r2SCAN predicts that an O atom (bonded to 2 In, 1 Ga and 1 Zn; 3.16 Å from the defect) at an O vacancy (charge 0; the missing O was bonded to 3 In and 1 Ga; nearest metals In at 1.9 Å, In at 2.0 Å, In at 2.5 Å, Ga at 2.5 Å and Ga at 2.9 Å) in am-InGaZnO4 (remark: not checked against measurements; a learned potential made the glass; with the core hole its sign may differ) has an O 1s binding energy shift in the initial-state approximation, relative to the O mean in the pristine film of 0.69 eV and an initial-state contribution to the O 1s binding energy shift, referenced to the same atom with no defect present of 0.16 eV.
r2SCAN predicts that an O atom (bonded to 3 In; 3.28 Å from the defect) at an O vacancy (charge 0; the missing O was bonded to 3 In; nearest metals In at 1.7 Å, In at 1.9 Å, In at 2.3 Å, In at 3.1 Å and Ga at 3.3 Å) in a-InGaZnO (In:Ga:Zn = 2:1:1) (remark: not checked against measurements; a learned potential made the glass; with the core hole its sign may differ) has an O 1s binding energy shift in the initial-state approximation, relative to the O mean in the pristine film of -0.88 eV and an initial-state contribution to the O 1s binding energy shift, referenced to the same atom with no defect present of 0.02 eV.